Relaxed structures from a DFT study of the gas-phase abstraction Nb(CH3O)5 + Cl → Nb(CH3O)4(HCHO) + HCl

They can include metastable forms and fragments. Learned potentials proposed many of the starting structures.

The reactants' complex (5 C, 1 Cl, 15 H, 1 Nb and 5 O atoms, doublet), relaxed in ωB97X-D3(BJ):
27
pbc="F F F"
Nb -0.188 -0.006 0.364
C -2.989 1.25 -0.321
H -2.714 1.723 -1.278
H -3.592 0.352 -0.537
H -3.59 1.958 0.274
O -1.834 0.903 0.393
C 1.198 1.15 -2.382
H 1.779 0.227 -2.235
H 1.843 2.016 -2.124
H 0.867 1.274 -3.426
O 0.12 1.238 -1.511
C 2.175 1.624 1.417
H 2.808 0.813 1.018
H 2.415 1.78 2.481
H 2.393 2.559 0.871
O 0.815 1.294 1.287
C 1.84 -2.152 -0.657
H 1.567 -2.982 0.017
H 1.364 -2.331 -1.636
H 2.937 -2.143 -0.782
O 1.412 -0.931 -0.116
C -1.955 -1.725 2.134
H -1.813 -2.066 3.172
H -2.344 -2.563 1.532
H -2.689 -0.901 2.118
O -0.719 -1.297 1.61
Cl -1.106 -1.062 -1.683
